First-principles data

r2SCAN+rVV10 gives the reaction O-H* + Cu(dmap)2 → O-Cu(dmap)* + Hdmap (Cu(dmap)2 = bis(1-dimethylamino-2-propoxo)copper) on non-crystalline SiO2 with 4.1 surface OH groups per square nanometer (1.45 nm² supercell) (remark: one patch of a glass that a learned potential made; the slab has a lower form) a newly formed Cu-O bond length in the product of 1.79 Å.